Calculated properties

According to r2SCAN+U, Rb3NpF6 (P21/c) has an average volume per atom of 22.1 Å³ per atom.

According to DFT-r2SCAN, VNb4Ta (P4/mmm) has a formation energy from the elements of 0.02 eV/atom.

According to DFT-r2SCAN, ZnPt12Rh3 (P4/mmm) has a net magnetization of 0.33 μ_B/atom.

According to DFT-r2SCAN, GaFePt2 (P4/mmm) has a Pt 5d orbital occupancy per atom of 9.0, an occupied Pt 5d band center relative to the Fermi level of -3.95 eV, a Fe 3d orbital occupancy per atom of 6.5, an occupied Fe 3d band center relative to the Fermi level of -3.34 eV, a Ga 4s orbital occupancy per atom of 1.3 and an occupied Ga 4s band center relative to the Fermi level of -7.43 eV.

At the DFT-r2SCAN level, MgH2F6 (C2/c) shows a mean Bader charge on magnesium atoms of 1.81 e, a mean Bader charge on hydrogen atoms of 0.76 e and a mean Bader charge on fluorine atoms of -0.55 e.

At the r2SCAN shifted to the HSE06 gap level, In2KRbO2 (Cm) shows a long-wavelength refractive index of 2.30, an ε∞ of 5.28, a 589 nm refractive index of 2.83, a birefringence in the long-wavelength limit of 0.261, a Δn at 589 nm of 0.487 and a photon energy hν at the 1 per micron onset of direct absorption of 1.81 eV.

According to DFT-r2SCAN, Au4MgBa2Ge3 (P-4m2) has an average interband ε₂ between 800 and 2500 nm of 26.

According to DFT-r2SCAN, Ag2Zn5Ga5 (C2/m) has a shortest Ag–Ga bond length of 2.60 Å, a shortest Ag–Zn bond length of 2.62 Å and a shortest Zn–Ga bond length of 2.64 Å.

According to r2SCAN+U shifted to the HSE06 gap, orthorhombic chromium(III) molybdate has a RI at 589 nm (along a) of 2.04, a nb(589 nm) of 2.06 and a refractive index for 589 nm light polarised parallel to the c-axis of 2.05.

At the DFT-r2SCAN level, SnPt2Pd6 (C2/m) shows a second-order elastic constant C11 of 236 GPa, a second-order elastic constant C12 of 174 GPa, a second-order elastic constant C13 of 178 GPa, a second-order elastic constant C22 of 234 GPa, a second-order elastic constant C23 of 172 GPa and a second-order elastic constant C33 of 232 GPa.

At the DFT-r2SCAN level, AlZn2Zr2 (P4/mbm) shows an ε2 at 3 eV excluding the intraband (Drude) term of 12 and an ε2 at 5 eV excluding the intraband (Drude) term of 10.

At the DFT-r2SCAN level, Zn5AgZr4 (P4/mmm) shows a mean Bader charge on zirconium atoms of 1.08 e, a mean Bader charge on silver atoms of -0.41 e and a mean Bader charge on zinc atoms of -0.78 e.